Computed values

Within r²SCAN+rVV10, Bi$_{3}$I$_{2}$Ir (C2/m, no. 12) is found to have a ΔE$_{f}$ of -0.22 eV atom⁻¹.
Within r²SCAN+rVV10, ClO$_{4}$PTh (P2$_{1}$/c, no. 14) is found to have a ΔE$_{f}$ of -3.14 eV atom⁻¹.
GaNi$_{2}$ (Pnma, no. 62) (no spin) was studied in r²SCAN, where its ΔE$_{f}$ equals -0.33 eV atom⁻¹.
Within GGA-PBE, As$_{12}$BaRu$_{4}$ skutterudite is found to have a ΔE$_{f}$ of -0.42 eV atom⁻¹.